First-principles data

r2SCAN ΔSCF on r2SCAN+rVV10 geometries run on surface-hydroxylated m-ZrO₂(-111) (4.5 OH_br/nm²), C atom (bonded to H and 3 F) of intact adsorbed CHF3, areal coverage of 0.75 per square nanometer (remark: its lab check passed, but had no case like this; less sure, as electrons probably drifted into a level that the hole pulls down) finished: binding energy Eb of the carbon 1s level with respect to the vacuum level of the surface without adsorbates (calibrated to one measured line) = 297.59 eV
LAK on r2SCAN geometries run on non-crystalline Ga-Zn oxide of metal composition Ga:Zn = 2:1, Ga atom (bonded to 4 O; 3.37 Å from the defect) at an O vacancy holding one H (charge +1; as H on metal; the missing O was bonded to 2 Ga and 1 Zn; nearest metals Zn at 1.9 Å, Ga at 2.0 Å, Ga at 2.5 Å, Ga at 3.1 Å and Ga at 3.2 Å) (remark: such values missed their lab check; a learned potential made the glass) finished: ⁷¹Ga quadrupole coupling constant (C_Q) = -9.3 MHz
r2SCAN with HSE06 band edges run on Zn2SnO4 (space group P4122), Si on Sn's site, in the growth that favours it most, with chemical potentials relative to the elements of -7.09 eV for Si and -3.41 eV for Sn (remark: not checked against measurements) finished: E_f(q = 0, EF = E_VBM) = 1.16 eV, defect formation energy at mid-gap = 1.16 eV
r2SCAN+rVV10 run on hydroxyl-terminated β-Ga₂O₃(010), 5.8 terminal OH and 5.8 bridging OH per nm², reaction O-H* + WF6 → O-WF5* + HF (first ligand exchange), cell cross-section 1.37 nm² parallel to the surface (remark: a more strongly bound state lies off this path) finished: zero-point vibrational energy (ZPVE) correction to the barrier height, measured from the adsorbed state = -0.09 eV, change in zero-point energy on adsorption, before reaction = 0.04 eV
HSE06 on r2SCAN geometries run on non-crystalline Ga-Zn oxide of metal composition Ga:Zn = 1:2, Zn atom (bonded to 4 O; 3.65 Å from the defect) at interstitial H (charge +1; as a hydroxyl; nearest metals Ga at 2.4 Å, Zn at 2.5 Å, Zn at 2.6 Å, Zn at 2.8 Å and Ga at 2.9 Å) (remark: such values missed their lab check; a learned potential made the glass; includes a lasting rearrangement of the glass) finished: ⁶⁷Zn NMR quadrupolar coupling parameter C_Q = -22.9 MHz
ωB97X-D3(BJ) run on gas-phase oxidative addition RhCp + SiHCl3 → RhH(SiCl3)Cp (remark: an atom bridges the metal and another atom in the product) finished: ΔSr(T = 298 K, P = 1 bar) = -169.9 J/(mol K), zero-point energy correction to the reaction enthalpy = 5.0 kJ mol⁻¹
r2SCAN-D4/SMD//B3LYP-D4 run on the aqueous cleavage of the Si-N bond of SiF3-NHSiH3 (a cluster model of silicon nitride) by acid hydrolysis with H3O⁺, 4 further explicit waters, etchant at 1 mol/L, associative path (remark: this method missed its lab check; no saddle was found, so a constrained structure stands in for it; probably too high, as the hydronium must stay beside the bond) finished: ΔG(separated reactants → Si-N cleavage TS3) at 25 °C = 3.3 kJ mol⁻¹
HSE06 (partly with r2SCAN force constants) + T-matrix run on Ge, Cd_Ge defect, defect charge of -2 (remark: not checked against measurements) finished: lowest resonant phonon-scattering frequency, sharp or broad, from the scattering phase shifts = 1.7 THz
PBEsol on HSE06 geometries run on HfO₂/SiO₂ gate stack on Si₀.₇₅Ge₀.₂₅(001) biaxially strained to Si, Si dangling bond (backed by one Ge, one O and one Si) with added S (charge -1; 0.2 Å into the Si0.75Ge0.25 from the Si0.75Ge0.25/SiO2 interface at the channel's upper face; nearest its centre are S at 1.0 Å, Si at 1.0 Å and O at 2.4 Å) in a stack (remark: atoms' shifts narrowly missed their lab check; one small model of the interface; the alloy is an ordered stand-in) finished: initial-state Si 2p core-level shift (CLS) in binding energy due to the defect for a single atom at 3.8 Å from its centre (higher in value of 2 inequivalent sites there) = -0.19 eV, Si 2p ΔBE due to the defect (initial state, single atom, r = 3.9 Å from the defect centre) = -0.28 eV, Si 2p ΔBE due to the defect (initial state, single atom, r = 4.0 Å from the defect centre) = -0.16 eV, Si 2p ΔBE due to the defect (initial state, single atom, r = 4.2 Å from the defect centre) = -0.28 eV, Ge 2p ΔBE due to the defect (initial state, single atom, r = 4.5 Å from the defect centre) = -0.27 eV
r2SCAN ΔSCF on r2SCAN+rVV10 geometries run on bare (111)-oriented aluminum surface, C atom (bonded to 3 H and N; one of 6 alike) of intact adsorbed HfCp(NMe2)3, areal coverage of 0.91 per square nanometer (remark: not checked against measurements; the hole is probably overscreened in this small cell; a charge-transfer final state, so the main line may lie higher) finished: chemical shift ΔEb of the C 1s core level, vacuum-referenced by adding the adsorbate-free surface's work function, relative to C bound to 3 H and N in an isolated HfCp(NMe2)3 molecule = 0.51 eV, final-state (screening) part of the C 1s shift (relative to C bonded to 3 H and N in gaseous HfCp(NMe2)3, after adding the adsorbate-free surface's work function) = -1.04 eV
RPBE at r2SCAN's lattice run on GaP, nearest-neighbor Cd_Ga–O_P pair, q = 0, C3v finished: average distance between the defect O and its 3 neighbouring Ga atoms in a supercell of 64 lattice sites sampled at a single k-point = 2.089 Å
dielectric-dependent r2SCAN hybrid on r2SCAN geometries run on Si (space group Fd-3m), carbon impurity on silicon site at an intrinsic (vacancy-type) Frank partial dislocation, Burgers vector 1/3⟨111⟩, line along ⟨110⟩, fault plane (111), core structure: 5/7 ring, with every atom fourfold, one defect per 15.4 Å of line (remark: the same calculation in r2SCAN missed its lab check) finished: dislocation binding energy of the defect with charge 0, positive if attractive = 1.74 eV